Simulation summary

Compound; Case; Functional; Remark; Result
bare Mo(110); Al atom (bonded to 3 Cl, and to 2 Mo of the surface) of intact adsorbed AlCl3, coverage 0.89 per nm²; r2SCAN+rVV10; at best metastable, as a reacted form is lower; "smallest bond length d(Al–Cl) 2.11 Å; largest bonded Al–Cl distance 2.41 Å; minimum adsorbate–substrate bond length d(Al–Mo) 2.60 Å; longest Al–Mo(surf) bond length 2.98 Å; Δz above the uppermost heavy atom of the adsorbate-free surface 2.4 Å"
pristine MgO (100) facet; Al atom (bonded to 3 Cl, and to O of the surface) of intact adsorbed AlCl3, adsorbed at a surface density of 0.71 × 10¹⁴ per cm²; r2SCAN+rVV10; -; "smallest bond length d(Al–Cl) 2.12 Å; largest bonded Al–Cl distance 2.15 Å; bond length between adsorbate Al and surface O 1.78 Å; Δz above the uppermost heavy atom of the adsorbate-free surface 2.2 Å"
pristine NiAl (110) facet; Al atom (bonded to 3 Cl, and to Ni of the surface) of intact adsorbed AlCl3, adsorbed at a surface density of 1.08 × 10¹⁴ per cm²; r2SCAN+rVV10; -; "smallest bond length d(Al–Cl) 2.11 Å; largest bonded Al–Cl distance 2.25 Å; bond length between adsorbate Al and surface Ni 2.32 Å; Δz above the uppermost heavy atom of the adsorbate-free surface 2.1 Å"
amorphous Si3N4 with 4.3 NH2 and 4.3 NH per nm²; Al atom (bonded to 3 Cl, and to N of the surface) of intact adsorbed AlCl3, coverage 0.86 per nm²; r2SCAN+rVV10; "one small patch, and a learned potential made the glass; the surface is metastable, as it has a lower form"; "smallest bond length d(Al–Cl) 2.11 Å; largest bonded Al–Cl distance 2.15 Å; bond length between adsorbate Al and surface N 1.91 Å; Δz above the uppermost heavy atom of the adsorbate-free surface 0.8 Å"
clean Si(100)-p(2×2) with buckled dimers; "Al atom (in AlCl2; bonded to 2 Cl, and to Si of the surface) of reacted AlMeCl2 (split into AlCl2 (on Si) and CH3 (on Si)), adsorbed at a surface density of 0.85 × 10¹⁴ per cm²"; r2SCAN+rVV10; other products may be lower; "smallest bond length d(Al–Cl) 2.09 Å; largest bonded Al–Cl distance 2.11 Å; bond length between adsorbate Al and surface Si 2.39 Å; Δz above the uppermost heavy atom of the adsorbate-free surface 1.5 Å"
(2×2)-O/Ru(0001) (0.25 ML, hcp hollow); Al atom (bonded to 3 Cl, and to O of the surface) of intact adsorbed AlCl3, adsorbed at a surface density of 0.99 × 10¹⁴ per cm²; r2SCAN+rVV10; -; "smallest bond length d(Al–Cl) 2.09 Å; largest bonded Al–Cl distance 2.25 Å; bond length between adsorbate Al and surface O 1.79 Å; Δz above the uppermost heavy atom of the adsorbate-free surface 1.8 Å"
SiO2(101) (α-cristobalite, 4.9 F nm⁻²); Al atom (bonded to 3 Cl, and to F of the surface) of intact adsorbed AlCl3, adsorbed at a surface density of 0.61 × 10¹⁴ per cm²; r2SCAN+rVV10; -; "smallest bond length d(Al–Cl) 2.08 Å; largest bonded Al–Cl distance 2.10 Å; bond length between adsorbate Al and surface F 1.98 Å; Δz above the uppermost heavy atom of the adsorbate-free surface 1.4 Å"